Simulation summary

Pt₆SiGe₂ [#174] by PBEsol (remark: doubtful: the cell and its end members may not have kept one structure) => energy of mixing ΔE_mix (reference states: Pt₂Ge and Pt₂Si, both in space group P6̄2m) 4.842 meV atom⁻¹
Pt6Si2Ge [P-6] by rSCAN (remark: doubtful: it includes the strain energy of another functional's geometry) => energy of mixing ΔE_mix (reference states: Pt₂Ge and Pt₂Si, both in space group P6̄2m) -9.064 meV atom⁻¹